## Ba2P2O7 [Pnma], (011) surface, ending in half a plane of Ba over O
DFT (r2SCAN) results
surface energy: 0.6 J/m²

## TlLi₅O₄ [P4₂/nmc, no. 137], Mg replacing Tl
r²SCAN with HSE06 band edges results
FWHM at room temperature of the luminescence from electron capture by a centre of charge 0: 0.66 eV

## Sr₅P₈ [C2/m, no. 12], Si replacing P, Wyckoff site 4i, x = 0.45, y = 0, z = 0.34
r²SCAN+rVV10 with HSE06 band edges results
remark: further charges may be stable
(+/−) CTL above the VBM: 0.24 eV
(+/−) CTL below the CBM: 1.63 eV

## C₂H₃KS₃ (101) surface [P2₁/c, no. 14], outermost layer H, subsurface H (out of CH), CH (out of KCHS), S, S, KS (out of KCHS), C (out of CH) and H
r²SCAN+rVV10 results
surface energy: 0.1 J/m²

## SrCaZnIn [F-43m], (111) surface, ending in Zn over Ca
DFT (r2SCAN) results
E_vac − E_F: 3.2 eV

## C7H7MnN7O [Cc], (010) surface, ending in N over H, N (out of CN), H (out of CH2), HN (out of CHN), C (out of CHN), CH (out of CH2), C (out of CN), 2 H, C and N
r²SCAN+rVV10 results
occupied surface-state level above the bulk VBM: 0.37 eV
directionally averaged tensile surface stress: 0.2 N/m

## BaMn3(PO4)3 [Imma], (011) surface, ending in half a plane of MnO4 over 2 Mn
DFT (r2SCAN) results
sphere-integrated magnetic moment of the topmost manganese atoms: 3.88 μB

## MoTe₁.₉₃₃O₀.₀₆₇ [P6₃/mmc, no. 194], statistically disordered mixed crystal
r²SCAN+rVV10 results
volume: 25 Å³/atom

## skutterudite cobalt triphosphide (211) surface, outermost layer P, subsurface 2 Co and, on the other side, outermost layer P, subsurface P and P
DFT (r2SCAN) results
avg. surface energy γ_s: 1.84 J/m²
tensile surface stress averaged over both faces and all in-plane directions: 0.4 N/m

## Bi₂Mg₂Ba [P3̄m1, no. 164], Mg on the Ba site, under the most favorable growth conditions for the defect
r²SCAN+rVV10 with HSE06 band edges results
formation energy for E_F in the middle of the band gap: 0.49 eV

## zinc-blende ZnS, Al replacing Zn adjacent to a Zn monovacancy
DFT (r2SCAN) results
association energy (positive if bound) for Al(Zn)[+] + V(Zn)[2−] -> (Al(Zn)–V(Zn))[−]: 0.95 eV

## Mg₅SrP₄ (101̄0) surface [P3̄m1, no. 164], outermost layer half a layer of SrMg, subsurface Mg₂P₂, from the bulk band edges
DFT (r2SCAN) results
ionization potential: 3.3 eV

## Ag3AuSeS [I213], Ag vacancy, site 12b at 0.86 0 0.25, in the growth that favours it most
r²SCAN with HSE06 band edges results
formation energy for E_F in the middle of the band gap: 0.20 eV

## m-zirconium(IV) oxide, Sr replacing Zr adjacent to Ti replacing Zr
hybrid DFT (HSE06) results
remark: the host may rearrange around Sr_Zr–Ti_Zr(0); the host may rearrange around Sr_Zr(0)
association energy (positive if bound) for neutral defects: 0.85 eV

## RhBiS [P2₁3, no. 198], Rh monovacancy
r²SCAN with HSE06 band edges results
remark: further charges may be stable
ZPL (h⁺ capture at q = -2): 0.58 eV
Franck-Condon shift d_FC for capture of a hole by a center of charge -2: 0.04 eV
emission maximum assuming radiative hole capture by a center of charge -2: 0.54 eV
FWHM at room temperature of the luminescence from hole capture by a centre of charge -2: 0.10 eV

## perovskite ytterbium orthochromite (100) surface, outermost layer 2 O, subsurface Yb, from the bulk band edges
DFT (r2SCAN) results
ionization potential: 5.1 eV

## skutterudite Co2Ge3Te3 [R-3], I on Te's site, site 18f at 0.02 0.18 0.33, in the growth that favours it most
r²SCAN with HSE06 band edges results
remark: further charges may be stable
formation energy at the VBM for charge state +1: 1.07 eV
formation energy at the VBM for charge state 0: 2.15 eV

## T2-MgAl2C2 [P-3m1], C vacancy
DD-RSH-CAM results
(2+/+) CTL above the VBM: 1.78 eV
(2+/+) CTL below the CBM: 0.86 eV
(+/0) CTL above the VBM: 1.94 eV
(+/0) CTL below the CBM: 0.69 eV
(0/−) CTL above the VBM: 2.17 eV
(0/−) CTL below the CBM: 0.46 eV

## NiCuS₂ (010) surface [Cmc2₁, no. 36], outermost layer S, subsurface Ni
DFT (r2SCAN) results
surface energy: 0.4 J/m²

## α-Al2O3 [R-3c], C on Al's site next to La on Al's site
hybrid DFT (HSE06) results
remark: C_Al–La_Al(-3) has rearranged away from the named sites
total magnetization for charge state q = -3: 0 μB

## cubic rubidium hexafluorotitanate(IV) [Fm3̄m, no. 225], (110)-oriented surface, outermost layer 2 F, subsurface Rb₂TiF₂
DFT (r2SCAN) results
surface energy: 0.2 J/m²

## diamond cubic Si [Fd-3m], N on Si's site next to interstitial O
hybrid DFT (HSE06) results
(+/0) CTL above the VBM: 0.30 eV
(+/0) CTL below the CBM: 0.84 eV
(0/−) CTL above the VBM: 0.97 eV
(0/−) CTL below the CBM: 0.18 eV

## zinc-blende boron nitride, diffusion of interstitial Cr, q = 0
hybrid DFT (HSE06) results
remark: At the highest saddle the closed shell isn't the lowest electronic state; In earlier runs, with structures that HSE06 relaxed itself, its barrier was 4.14 eV, so r2SCAN's may not suit this or the later methods; this method missed its lab check
migration energy barrier for 3D percolation: 4.39 eV

## zincospiroffite (Zn₂Te₃O₈), (111)-oriented surface, outermost layer Te, subsurface ZnO₃
DFT (r2SCAN) results
directionally averaged tensile surface stress: 0.1 N/m

## Sn₃AuBa (101) surface [I4mm, no. 107], outermost layer half a layer of Ba, subsurface Sn and Au and, on the other side, outermost layer half a layer of Ba, subsurface Sn and Sn
DFT (r2SCAN) results
avg. surface energy γ_s: 0.60 J/m²
tensile surface stress averaged over both faces and all in-plane directions: 0.8 N/m

## Mn₃Sr₄O₁₀ (010) surface [Cmce, no. 64], outermost layer O, subsurface Sr and Mn
r²SCAN+U results
change in distance of the outermost O atoms from the slab midplane on relaxation: 0.00 Å

## CuMnO2 [C2/m], (100) surface, ending in O over CuMn
r²SCAN+U results
surface energy: 0.4 J/m²

## ZnRh₄Fe₃ (0001) surface [R3̄m, no. 166], outermost layer half a layer of Zn, subsurface Rh
DFT (r2SCAN) results
surface energy: 2.4 J/m²

## Ga1.5Al0.5Se3 [Cc], random alloy
hybrid DFT (HSE06) results
theoretical VBM–CBM gap: 2.3 eV

## Sb₁.₇₅Y₀.₂₅S₃ [Pnma, no. 62], statistically disordered mixed crystal
r²SCAN+rVV10 results
volume: 24 Å³/atom

## Cr₄GeTe₈ (110) surface [F4̄3m, no. 216], outermost layer CrTe₂, subsurface Cr₂GeTe₄
r²SCAN+rVV10 results
surface energy: 0.7 J/m²

## SrSiN2 [P21/c], Fe on Sr's site
r²SCAN with HSE06 band edges results
FWHM at room temperature of the luminescence from hole capture by a centre of charge -1: 0.57 eV